{"compound": "RhCoAl2", "space_group": "C2/m", "method": "GGA-PBEsol", "remark": "not the ground state", "Voigt-Reuss-Hill Poisson ratio ν_VRH": 0.315, "v_L (polycrystal) [km s⁻¹]": 6.159, "transverse wave speed c_T in a polycrystalline solid [km s⁻¹]": 3.199, "Debye characteristic temperature from elastic data [K]": 454.5}
{"compound": "titanium(III) nitride", "method": "optB88-vdW", "remark": "without LO-TO splitting", "ω_max(Γ) [cm^-1]": 505}
{"compound": "CdZn3S3Se", "space_group": "R3m", "method": "SevenNet-0 (machine-learned potential)", "bulk elastic modulus [GPa]": 63}
{"compound": "YSc6N7", "space_group": "C2/m", "system": "+2% biaxial strain in the (010) plane", "method": "MACE-MPA-0+D3(BJ) (machine-learned potential)", "strain energy per atom [meV atom⁻¹]": 12.89, "average in-plane stress (tensile positive) [GPa]": 8.578}
{"compound": "IrAgCd4In2", "space_group": "R3m", "method": "GGA-PBEsol", "DOS within ~0.2 eV of E_F [states/eV per atom]": 0.356}
{"compound": "InGaSb2", "space_group": "P3m1", "method": "PET-OMat-S (machine-learned potential)", "C44 [GPa]": 17.63, "Voigt-Reuss-Hill Poisson ratio ν_VRH": 0.273, "Vickers hardness (empirical model) [GPa]": 3.146, "v_L (polycrystal) [km s⁻¹]": 3.538, "transverse wave speed c_T in a polycrystalline solid [km s⁻¹]": 1.978, "Debye characteristic temperature from elastic data [K]": 203.6}
{"compound": "V5B2Si T2 phase", "system": "+0.8% biaxial strain in the (100) plane", "method": "r²SCAN", "lattice parameter c [angstrom]": 10.79, "density ρ [g/cm³]": 5.626, "average distance from each atom to its closest neighbor [angstrom]": 2.178, "minimum distance from Si to its nearest neighbors [angstrom]": 2.462, "maximum first-shell bond length around silicon [angstrom]": 2.698, "out-of-plane strain normal to (100) [%]": -0.346, "measured": "unstrained V5B2Si (T2, I4/mcm): a = 5.81, c = 10.79 Å (X-ray powder diffraction)"}
{"compound": "ordered Hf0.5Zr0.5S2", "system": "freestanding sheet, -1% biaxial strain in its plane", "method": "LDA", "VBM depth below vacuum [eV]": 6.40}